Simulation summary

Pb$_{5}$Bi$_{2}$O$_{2}$ [P4/mmm] by HSE06 hybrid DFT (remark: doubtful: it includes the strain energy of another functional's geometry) => formation enthalpy -0.33 eV per atom
CaCoNiGe2 [I-4m2] by PET-OMat-S (machine-learned potential) => formation enthalpy -0.49 eV per atom
Hg$_{2}$Cd$_{2}$S$_{3}$Te [P4mm] by SCAN (remark: doubtful: it includes the strain energy of another functional's geometry) => formation enthalpy -0.31 eV per atom
TaW5Ti [Fmm2] by r²SCAN+rVV10 (remark: doubtful: it includes the strain energy of another functional's geometry) => formation enthalpy -0.04 eV per atom
SnReTe$_{4}$ [C2/m] by r2SCAN meta-GGA (remark: doubtful: it includes the strain energy of another functional's geometry) => formation enthalpy 0.01 eV per atom
SrCaO$_{4}$ [C2] by DFT (PBEsol) => formation enthalpy -2.05 eV per atom
Cd3Pb5O8 [Cm] by r2SCAN meta-GGA => formation enthalpy -1.16 eV per atom
Ca4SnSiO8 [Cmmm] by vdW-DF2 (remark: doubtful: it includes the strain energy of another functional's geometry) => formation enthalpy -2.82 eV per atom
Ti$_{15}$Al$_{6}$Bi$_{2}$As [Fmmm] by OFR2 (remark: doubtful: it includes the strain energy of another functional's geometry) => formation enthalpy -0.35 eV per atom
NiO$_{2}$ [I4$_{1}$/amd] by RPA@r²SCAN => formation enthalpy -0.45 eV per atom
Ca2HfSe4 [I4/mmm] by r2SCAN meta-GGA => formation enthalpy -1.69 eV per atom
CaVO$_{2}$ [C2/m] by DFT-LDA (remark: doubtful: it includes the strain energy of another functional's geometry) => formation enthalpy -2.61 eV per atom
YAgSeTe [R-3m] by r2SCAN meta-GGA (remark: doubtful: it includes the strain energy of another functional's geometry) => formation enthalpy -1.24 eV per atom
LiTlO [Pmmn] by r²SCAN+D3(BJ) => formation enthalpy -1.34 eV per atom
Fe3CoNi8 [Cmmm] by PET-OMat-S (machine-learned potential) => formation enthalpy -0.08 eV per atom
Mg$_{2}$Cu$_{2}$Si$_{3}$ [C2/m] by BLYP (remark: doubtful: it includes the strain energy of another functional's geometry) => formation enthalpy 0.12 eV per atom
Sc$_{2}$Se$_{2}$S [R3m] by rev-vdW-DF2 => formation enthalpy -1.80 eV per atom
In$_{2}$AlN$_{3}$ [Cm] by DFT-LDA (remark: doubtful: it includes the strain energy of another functional's geometry) => formation enthalpy -0.65 eV per atom
Heusler VNi$_{2}$Al by rMS-RPBEl => formation enthalpy -0.43 eV per atom
TaAl$_{2}$ [Fddd] by OFR2 (remark: doubtful: it includes the strain energy of another functional's geometry) => formation enthalpy -0.09 eV per atom
Sr$_{2}$Pd$_{2}$SiGe$_{5}$ [Amm2] by r2SCAN meta-GGA => formation enthalpy -0.56 eV per atom
Ru7Co [Fm-3m] by PET-OMat-S (machine-learned potential) => formation enthalpy 0.16 eV per atom
Ge4Sn2S3Te3 [P3m1] by PET-OMAD-S (machine-learned potential) => formation enthalpy -0.21 eV per atom
HfSe$_{2}$ [R$\bar{3}$m] by r²SCAN+D3(BJ) => formation enthalpy -1.56 eV per atom